First-principles data

non-crystalline In–Ga–Zn oxide with [In]:[Ga]:[Zn] = 1:4:1, O atom (bonded to 1 In, 1 Ga and 1 Zn at 1.80 to 2.20 Å), defect-free, melt-quenched sample 6 | r2SCAN with semicore states (remark: such values missed their lab check; a learned potential made the glass) | C_Q (e²qQ/h) of ¹⁷O -3.94 MHz
non-crystalline In–Ga–Zn oxide with [In]:[Ga]:[Zn] = 2:3:1, O atom (bonded to 3 In and 1 Ga; 3.08 Å from the defect) at an O vacancy holding two H (charge +2; as one H on metal and a hydroxyl; the missing O was bonded to 1 In and 2 Ga; nearest metals Ga at 1.9 Å, In at 2.1 Å, Ga at 2.5 Å, In at 3.1 Å and Ga at 3.5 Å) | LAK on r2SCAN geometries (remark: such values missed their lab check; a learned potential made the glass; the sign means little, as η is near 1) | C_Q (e²qQ/h) of ¹⁷O -2.60 MHz